Calculated properties

NaBeAs (P63/mmc) | HSEsol | computed band-gap energy 1.9 eV